Crystal & Symmetry & System & Theory & Remark & Result \\
\hline
Pt/Zr(0001) (single adatom, B step, triangular microfacet) & - & - & transition-state theory on RPBE with PBEsol's prefactor & the same calculation in r2SCAN+rVV10 missed its lab check on barriers; the program warned about an electronic state; the slab's magnetism may be an artefact & k_hop,down per path (T = 25 °C) 3.5e-10 s⁻¹; k_hop,down per path (T = 100 °C) 8.4e-06 s⁻¹; k_hop,down per path (T = 250 °C) 0.82 s⁻¹; k_hop,down per path (T = 400 °C) 480 s⁻¹ \\
fluorinated β-Ga2O3(010) with 2.9 terminal and 8.7 bridging F per nm² & - & Si atom (in C3H9Si; bonded to 3 C, and to F of the surface) of reacted SiMe3Cl (split into C3H9Si (on F) and Cl (on Ga)), coverage 0.73 per nm² & HSE06 ΔSCF on r2SCAN+rVV10 geometries & its lab check passed, but had no case like this; the surface is metastable, as it has a lower form; other products may be lower & Si 2p3/2 BE (vs. E_vac of the adsorbate-free surface, one-point calibration to experiment) 107.55 eV \\
Ti_W in free-standing monolayer 2H-WS2 under 2% biaxial compressive strain & - & - & dielectric-dependent range-separated hybrid r2SCAN & - & equilibrium charge state at midgap -1 e; largest stable q (signed) 1 e; minimum stable charge state -2 e \\
initially bare monoclinic WO3 (001) surface after exchanging 5.5 O nm⁻² for 2 F apiece & - & 1.08 nm² cell & HSE06//r2SCAN+rVV10 & a rebuilt layer, which a real surface needn't reach & ΔV_vac relative to the unmodified surface, referenced to the bulk-like potential in the slab interior 1.04 eV \\
chlorine-terminated germanium (111) with one Ge-Cl bond per top-layer atom & - & etch step F(g) → F (on the site's own Ge), with none of the surface's bonds parted (the first reaction of F• near the Ge-Ge back bond of (*Ge)3GeCl), 1.25 nm² cell & rev-vdW-DF2//r2SCAN+rVV10 & r2SCAN+rVV10 missed its lab check on barriers; a barrierless path may exist; a state is metallic, and so sensitive to the k-mesh; another bond may react more easily; semilocal DFT tends to lower or remove radicals' barriers; the etchant has already bound at the start; the saddle covers only part of the step; the saddle may be that of another motion & reverse barrier 0.05 eV \\
amorphous multicomponent oxide with In, Ga and Zn cations in a mole ratio of 3:2:1 & - & Zn atom (bonded to 5 O; to 4 O without the defect; 3.38 Å from the defect) at an O vacancy holding one H (charge -1; as H on metal; the missing O was bonded to 1 In, 2 Ga and 1 Zn; nearest metals Ga at 1.8 Å, Ga at 2.2 Å, In at 2.5 Å, Ga at 3.0 Å and Zn at 3.2 Å) & LAK on r2SCAN geometries & such values missed their lab check; a learned potential made the glass; it may ionize in a larger cell; metals trap two of the electrons, and in HSE06 such forms are almost never as stable as charge +1; includes a lasting rearrangement of the glass; the sign means little, as η is near 1 & ⁶⁷Zn quadrupole coupling constant (C_Q) 20.4 MHz \\
gas-phase abstraction Ru(cymene)(tmm) + F → Ru(cyclo[C(C(CH3)2)CHCHC(CH3)CHCH])(tmm) + HF & - & cymene: p-cymene, tmm: trimethylenemethane & transition-state theory with Eckart tunneling on ωB97M-V//ωB97X-D3(BJ) & not checked against measurements; in ωB97M-V at 300 °C it's limited by collisions, so only an upper bound; overstated, as the saddle lies below the reactants & log10 of the high-pressure-limit rate constant (cm³ molecule⁻¹ s⁻¹) at 100 °C -9.3; log10 of the high-pressure-limit rate constant (cm³ molecule⁻¹ s⁻¹) at 200 °C -9.2; log10 of the high-pressure-limit rate constant (cm³ molecule⁻¹ s⁻¹) at 300 °C -9.2; log10 of the high-pressure-limit rate constant (cm³ molecule⁻¹ s⁻¹) at 400 °C -9.2 \\
clean InP(110) & - & N atom (bonded to 2 C and Si, and to In of the surface) of intact adsorbed SiMe2(NMe2)2, coverage 0.68 per nm² & r2SCAN on r2SCAN+rVV10 geometries & - & atoms-in-molecules (AIM) charge on N in the ground state -1.47 e; final-state Bader charge of N, including the core-hole charge -1.31 e; gain in QTAIM electron population of the adsorbate due to the core hole (exaggerates the charge transfer) 0.22 \\
gaseous Mg(EtCp)(NH2)⁺ & - & doublet, cation of: amido(ethylcyclopentadienyl)magnesium & ωB97X-D3(BJ) & - & min. Mg-C distance (centre to ligand) 2.229 Å; maximum Mg–C distance (central atom to ligand) 2.243 Å; R_Mg–N 2.090 Å; EtCp-Mg-N angle 179 degrees \\
decomposition Si(CH3)2(CHCH2)* → Si(CH3)(CHCH2)* + CH3* on θ-CuAl2(101) with Al/Cu termination & - & - & rev-vdW-DF2 & not checked against measurements; the surface itself rearranges & reaction energy E_rxn, non-interacting separate adsorbates 0.37 eV \\
first intermediate in the aqueous cleavage of the Si-N bond of Si(NH2)2F-N(SiH3)2 (a cluster model of silicon nitride) by H3PO4 with H3O⁺ & - & 3 further explicit waters, etchant at 1 mol/L, its parts already together, associative path; at this point: adduct & ωB97M-V/SMD//B3LYP-D4 & - & WBI(Si–N_leaving) 0.76; q_IAO(central Si) 1.81 e; partial charge on the leaving nitrogen from intrinsic atomic orbital analysis -1.32 e; Wiberg bond index of the newly formed Si–O bond 0.44 \\
SiC & F-43m & interstitial B at the C core of the 90° Shockley partial, Burgers vector 1/6⟨112⟩, line along ⟨110⟩, glide plane (111), core structure: glide set, with the double-period reconstruction, one defect per 12.3 Å of line & r2SCAN & this method missed its lab check in Si & defect–dislocation interaction energy at EF = Eg/2 above the VBM, attraction counted as positive, charge +1 at the core and +3 in bulk 4.67 eV; binding energy to the dislocation in charge state +1 (positive = attractive) 5.05 eV \\
the reaction Al(CH3)2Cl* → Al(CH3)Cl* + CH3* on Al-terminated RuAl(100) precovered with 14.9 Al per nm² & - & 1.07 nm² cell & harmonic transition-state theory on rev-vdW-DF2 & this method missed its lab check on clean surfaces' barriers; the barrier may be too high, as the path starts above the reactants' lowest state; the layer is metastable; no saddle was found on the path; may be too fast, as any rise to the separated fragments isn't counted & log10 k_fwd (s⁻¹) at 200 °C 9.6; log10 k_fwd (s⁻¹) at 300 °C 10.3; log10 k_fwd (s⁻¹) at 400 °C 10.7; log₁₀ of the surface reaction probability per collision from the gas phase at 300 °C 0.0 \\
bare monoclinic HfO2(-111) & - & N atom (bonded to 2 C and Zr, and to Hf of the surface; N-C 1.46 to 1.48 Å, N-Zr 2.37 Å, N-surface Hf 2.37 Å) of intact adsorbed ZrCp(NMe2)3, coverage 0.76 per nm² & r2SCAN ΔSCF on r2SCAN+rVV10 geometries & its lab check passed, but had no case like this & N 1s BE (vs. E_vac of the adsorbate-free surface, one-point calibration to experiment) 403.20 eV \\
Si(100)-(2×1), with one Cl on each dimer atom & - & F atom (bonded to Si of the surface; 1.4 Å below the adsorbate-free surface's top heavy atom) of reacted SF4 (split into F2S (with no bond to the surface) and 2 × F (on Si)), coverage 0.85 per nm² & r2SCAN+rVV10 & other products may be lower & F–Si bond length to the surface 1.62 Å \\
interfacial Sc in the Mo(110)/N-TiN(111) coincidence interface (N-terminated TiN) & - & most stable site, one solute atom per 0.98 nm², matched at 14:13 surface cells, rotated by 0.8°, TiN strained by 0.2% and -2.7% & r2SCAN & an idealized interface, with no sites tried inside the TiN & shortest Sc-N distance from the solute 2.12 Å; shortest Sc-Mo distance from the solute 2.73 Å; Q_Bader(Sc solute) 1.58 e; V_Voronoi of the Sc solute 14.0 Å^3 \\
one Re atom on free-standing monolayer 1H-WS2 with a vacancy of one W and three of its S neighbours (cut from the upper face) & - & where it lands from above, in a periodic sheet of 77 atoms & HSE06+rVV10 on r2SCAN+rVV10 geometries & - & top filled electronic level, measured from the vacuum level on the side where the atom sits -5.87 eV; LUMO energy relative to the vacuum level on the atom's side -4.99 eV \\
gas-phase protolysis Cu(dmap)2 + H2O2 → Cu(dmap)(OOH) + Hdmap & - & Hdmap: 1-dimethylamino-2-propanol, dmap: 1-dimethylamino-2-propoxide & ωB97X-D3(BJ) & - & Cu-O distance (new bond, first product) 1.85 Å; Cu-O Mayer BO (bond formed, product 1) 0.99; Hirshfeld charge of Cu in the first product 0.58 e; H-O distance (new bond, second product) 0.97 Å; H-O Mayer BO (bond formed, product 2) 0.96 \\
Co adatom on θ-TaN(0001) with 1 ML NH at the next N sites & - & - & transition-state theory on RPBE with rev-vdW-DF2's prefactor & the same calculation in r2SCAN+rVV10 missed its lab check on barriers; an idealized termination & k_hop per path along the easiest direction (T = 25 °C) 0.0040 s⁻¹; k_hop per path along the easiest direction (T = 100 °C) 4.9 s⁻¹; k_hop per path along the easiest direction (T = 250 °C) 17000 s⁻¹; k_hop per path along the easiest direction (T = 400 °C) 1.5e+06 s⁻¹ \\
α-cristobalite SiO2(101) with 4.9 single silanols per nm² & - & band of the umbrella of CH3 bonded to In (2 modes per cell) at the reacting site after the step O-SiMe3* + InMe3 → O-InMe2* + SiMe4 (earlier: SiMe3(NMe2) binds at O-H and loses NMe2 as HNMe2), 1.6 nm² cell & PBEsol & not checked against measurements; another conformer than in r2SCAN+rVV10; the product may have lower forms & IR band intensity per simulation cell (electric field along the surface normal) 0.5 km/mol \\
alpha-GaN & - & complex of fluorine in an interstitial position and magnesium replacing gallium, charge -1, spin 1/2, about Cs symmetry, nucleus: Ga with 4 N at 1.95 to 1.96 Å, 2.7 Å from the atom with the most spin & r2SCAN on HSE06 geometries & the isotropic part lacks core polarization; in a test radical the isotropic part was over 25% off the all-electron value & A_iso(⁶⁹Ga) -24.5 MHz; ⁶⁹Ga anisotropic hyperfine parameter b (A∥ = a + 2b) 0.62 MHz \\
bare Ni(111) & - & ordered monolayer of the thiol C12H10S (R-SH → RS* + ½ H2, R = biphenyl-4-yl), 4.81 molecules per nm², 2 per cell & optB88-vdW on rev-vdW-DF2 geometries & not checked against measurements; noisy by about 0.05 eV & work function Φ of the uncoated substrate 5.39 eV \\
alpha-Al2O3 & R-3c & complex of yttrium replacing aluminum and carbon replacing oxygen, charge -1, spin 1/2, about C1 symmetry, nucleus: Al with 5 O at 1.88 to 2.09 Å and 1 C at 1.96 Å, 1.96 Å from the atom with the most spin & r2SCAN on HSE06 geometries & - & ²⁷Al CQ -13.7 MHz; spin density integrated over the atom's Voronoi cell 0.004 electrons \\
tantalum interstitial in amorphous Al2O3 & - & charge 0, mean over cells' lowest sites & HSE06 on r2SCAN geometries & not checked against measurements; a learned potential made the glass & solution energy relative to an isolated Ta atom -3.14 eV \\